La2ZrPd9 [P4/mmm], neutral Zr-on-La antisite, 24-atom cell by vdW-DF-cx → density of electronic states g(E) within roughly 0.4 eV on either side of the Fermi level 0.174 states/eV per atom
Pb$_5$S$_5$SeSn [Pm, No. 6], neutral Se antisite on the S site (site 5 of 5), 24-atom cell by GW (G₀W₀@r2SCAN) → calculated largest E$_g$ near the Fermi energy 0.238 eV, calculated E$_{LUMO}$ − E$_{HOMO}$ 0.238 eV